With rMS-RPBEl, we obtain for TaMo2 (Fd-3m) (keeping the TaCr2 lattice) an electronic DOS in a window of about ±0.2 eV centered on the Fermi energy of 1.145 states/eV per atom. Calculations on Na4Si3Ge (Pmm2) ((010) in-plane biaxial strain of +1%, no out-of-plane cell relaxation) with LDA yield an electronic DOS in a window of about ±0.2 eV centered on the Fermi energy of 0.271 states/eV per atom. Calculations on NiAu2 (C2/m) (under an applied pressure of 4 GPa) with PBEsol yield an electronic DOS in a window of about ±0.2 eV centered on the Fermi energy of 0.805 states/eV per atom, a spin polarisation near the Fermi level of -35.49 % and a highest spin magnetic moment among all atomic sites of 0.267 μ_B. With r2SCAN, we obtain for SRO (SrRuO3) (Imma) (under biaxial strain of -1% in the (010) plane) an electronic DOS in a window of about ±0.2 eV centered on the Fermi energy of 0.240 states/eV per atom, a spin polarisation near the Fermi level of -98.57 %, a highest spin magnetic moment among all atomic sites of 1.424 μ_B, a strain-induced change in total energy of 3.282 meV per atom and a ⟨σ_∥⟩ (tension positive) of -4.152 GPa. Experimentally, unstrained SrRuO3 (perovskite, Pnma) has an ordered moment of 1.4 μB (for Ru, neutron diffraction). Calculations on Nb2CS2 (R-3m) (uniaxial strain ε = +1.6% along [11-20]) with r2SCAN+D3(BJ) yield an electronic DOS in a window of about ±0.2 eV centered on the Fermi energy of 0.313 states/eV per atom, a strain-induced change in total energy of 3.092 meV per atom and a σ_uniaxial (tensile > 0) of 4.017 GPa. Calculations on Sc3O (P6322) with rSCAN yield an electronic DOS in a window of about ±0.2 eV centered on the Fermi energy of 1.270 states/eV per atom. Calculations on PdZnIn4 (P4/mmm) with vdW-DF3-opt2 yield an electronic DOS in a window of about ±0.2 eV centered on the Fermi energy of 0.373 states/eV per atom. Calculations on RhPdAs (P-62m) (+2% uniaxial strain along [0001]) with r2SCAN yield an electronic DOS in a window of about ±0.2 eV centered on the Fermi energy of 0.266 states/eV per atom, a strain-induced change in total energy of 2.272 meV per atom and a σ_uniaxial (tensile > 0) of 2.583 GPa. With LDA, we obtain for Au2Pt7 (P-31m) an electronic DOS in a window of about ±0.2 eV centered on the Fermi energy of 1.303 states/eV per atom, an isotropic shear modulus μ (Hill approximation) of 59.22 GPa, an aggregate Young's modulus Y (VRH) of 166.0 GPa, an elastic stiffness constant C11 of 404.2 GPa, an elastic stiffness constant C12 of 232.9 GPa and an elastic stiffness constant C13 of 214.2 GPa. With TASK, we obtain for Cr2Hf2C3 (R3m) (under biaxial strain of +2% in the (10-10) plane) (remark: doubtful: the average over energy may be far from the value at the Fermi level itself, and can even change the other way) an electronic DOS in a window of about ±0.2 eV centered on the Fermi energy of 0.221 states/eV per atom. With HSE06, we obtain for TiVCSi (P-3m1) (uniaxially strained by -2.4% along [0001], zero transverse strain) an electronic DOS in a window of about ±0.2 eV centered on the Fermi energy of 0.301 states/eV per atom, a strain-induced change in total energy of 9.045 meV per atom and a σ_uniaxial (tensile > 0) of -10.22 GPa. With PBEsol, we obtain for Ru3Pt (Imm2) ([100]–[010] shear strain: +4.5%) an electronic DOS in a window of about ±0.2 eV centered on the Fermi energy of 1.044 states/eV per atom, a Fermi-surface average of v_F of 3.913 10⁵ m/s, a strain-induced change in total energy of 10.48 meV per atom and a stress in shear of 5.469 GPa.